Simulation summary

## cobalt (Co) in P63/mmc, No. 194, freestanding NW (wire axis ∥ [2-1-10], D = 1.52 nm), 43 atoms per repeat, 300 K, current along the wire
r2SCAN on rescaled PBEsol geometries results
remark: not checked against measurements; a lower magnetic state may have been missed
ballistic electrical conductance for a chemical potential shift of -0.2 eV: 24.7 G₀
ballistic electrical conductance for a chemical potential shift of -0.1 eV: 26.2 G₀
ballistic electrical conductance for a chemical potential shift of +0.1 eV: 28.1 G₀
ballistic electrical conductance for a chemical potential shift of +0.2 eV: 29.4 G₀

## HF-induced splitting of Ge(OH)-OGeOH (GeO model cluster) at its Ge–O bond under aqueous conditions, 3 further explicit waters, etchant at 1 mol/L, a second alternative to the lowest path found, associative path
r2SCAN-D4/SMD//B3LYP-D4 results
remark: this method missed its lab check; rough, as a constrained structure stands in for a saddle
activation free energy at 25 °C (largest rise from the reactants or any earlier minimum): 33.4 kJ/mol

## silicon-I, silicon–bismuth complex (Si_i–Bi_Si), net spin 0 μB at charge +1 and 1 μB at charge 0, in a metastable form at charge 0
HISS results
remark: such values missed their lab check
Franck–Condon relaxation energy in charge state +1 after a vertical transition from charge state 0: 0.08 eV
Huang–Rhys factor on the q = +1 potential energy surface, starting from the q = 0 structure: 3.8
1D effective phonon energy ħΩ, charge +1, +1/0 CCD: 21 meV
Franck–Condon relaxation energy in charge state 0 after a vertical transition from charge state +1: 0.07 eV
Huang–Rhys factor on the q = 0 potential energy surface, starting from the q = +1 structure: 3.6
1D effective phonon energy ħΩ, charge 0, +1/0 CCD: 20 meV

## Pt(001) top electrode / P4mm BaTiO3(001) / SrO-terminated SrRuO3(001) bottom electrode stack under short-circuit conditions, 17 cation planes thick, ending in TiO2, cubic perovskite SrRuO3 and fcc Pt strained to fit the film, abrupt single-domain model, polarized away from the top interface
RPBE on r2SCAN+rVV10 geometries results
remark: not checked against measurements; sensitive to spin; a band edge is near the Fermi level in r2SCAN+rVV10, so carriers may spill into the film
internal electric field along the film normal (positive along the polarization): -0.8 MV/cm

## sinoite (disilicon dinitride oxide), chromium-on-silicon substitution, charge 0, spin 1, about C1 symmetry, nucleus: Si with 1 O at 1.62 Å and 3 N at 1.71 to 1.73 Å, 2.98 Å from the atom with the most spin, mean of 3 alike
r2SCAN on HSE06 geometries results
integrated spin magnetization in the atom's Voronoi volume: 0.009 electrons

## rutile GeO2 in P42/mnm, Ir on Ge's site, charge +1, spin 1, about D2h symmetry, nucleus: O with 2 Ge at 1.89 to 1.95 Å and 1 Ir at 1.93 Å, 1.93 Å from the atom with the most spin, mean of 4 alike
hybrid DFT (HSE06) results
net p-electron spin within the atom's projector augmented-wave sphere: 0.106 electrons

## amorphous In-Ga-Zn oxide (In:Ga:Zn = 1:2:1), metal atom (of those within 4 Å) whose 1s level changes most at interstitial H (charge +1)
DFT (r2SCAN) results
remark: such values missed their lab check; a learned potential made the glass; some sites include a lasting rearrangement of the glass
⁶⁷Zn nuclear quadrupole coupling constant C_Q (mean absolute value, 13 sites with Zn in that position): 26.7 MHz
minimum magnitude of the ⁶⁷Zn quadrupolar coupling constant C_Q over 13 sites where that atom is Zn: 18.2 MHz
⁶⁷Zn NMR quadrupolar coupling magnitude abs(C_Q), highest of 13 Zn sites: 54.0 MHz
1σ dispersion in the magnitude of C_Q (e²qQ/h) for ⁶⁷Zn over 13 zinc sites: 10.0 MHz
mean absolute ⁷¹Ga quadrupolar coupling constant C_Q over 9 sites where that atom is Ga: 18.2 MHz
minimum magnitude of C_Q(⁷¹Ga) over 9 such Ga sites: 11.7 MHz

## atom of chlorine bound to the silicon-terminated (111) face of CoSi2 already covered with 10.8 hydrogen atoms per square nanometer, 1.12 nm² cell
rev-vdW-DF2 results
remark: this method missed its lab check on clean surfaces
adsorption energy E_ads (negative = bound): -3.57 eV
adsorption energy difference from the bare surface (positive if weaker): -0.35 eV

## aqueous ScCl2(H2O)-OSc(OH)2(H2O) + F⁻ reaction (Sc–O cleavage, Sc2O3 cluster model), 3 further explicit waters, etchant at 1 mol/L, an alternative to the lowest path found, a path on which the metal first binds the new group
ωB97M-V/SMD//B3LYP-D4 results
remark: this method missed its lab check; the metal has fewer neighbors than in many solids, so may react far more easily than its film; the metal may hold too few waters; ωB97M-V's barriers on metals are below measured ones; forms with a further bridge, which can be much lower, were left out
activation free energy at 25 °C (largest rise from the reactants or any earlier minimum): 61.5 kJ/mol

## glassy InGaZnO4, In atom (neighbours O at 2.10, 2.14, 2.15, 2.19 and 2.28 Å; nearest metal Zn at 2.96 Å; 5.27 Å from the defect) at an O vacancy holding one H (charge 0; as H on metal; the missing O was bonded to 3 In and 1 Zn; nearest metals Zn at 1.8 Å, In at 2.2 Å, In at 2.4 Å, In at 2.6 Å and Zn at 3.0 Å)
HSE06 on r2SCAN geometries results
remark: a learned potential made the glass; it may ionize in a larger cell; this form is never the stable one in HSE06
s-orbital spin population in the atom's PAW sphere: 0.003 electrons
α minus β p-electron population in the atom's PAW sphere: 0.001 electrons
d contribution to the atomic spin moment inside the PAW sphere: 0.000 electrons

## H-covered Si(001)-2×1, strained by −3.0% in its plane, neutral N atom on Si's site, 2.22 nm² cell
r2SCAN+rVV10 results
remark: includes a rearrangement of the surface; its k-points omit Γ, so the gap may be too wide
lowest unoccupied level of the slab (with N in the fourth atomic layer (under a dimer row), relative to vacuum): -3.80 eV
highest occupied level of the slab (with N in the sixth atomic layer, relative to vacuum): -4.71 eV
lowest unoccupied level of the slab (with N in the sixth atomic layer, relative to vacuum): -3.94 eV
highest occupied level of the slab (with N in the ninth atomic layer, relative to vacuum): -4.73 eV

## copper (Cu) in Fm-3m, No. 225, ordered substitutional alloy with Se occupying 1/16 of the Cu sites, neutral Cu15Se cell of symmetry Im-3m, in tension along [110], other stresses relaxed
DFT (r2SCAN) results
transverse strain ε_⊥ orthogonal to [001] and the load under an applied tensile strain of 8.8%: 1.7 %
transverse strain ε_⊥ orthogonal to [001] and the load under an applied tensile strain of 9.4%: 1.9 %
transverse strain ε_⊥ orthogonal to [001] and the load under an applied tensile strain of 10%: 2.1 %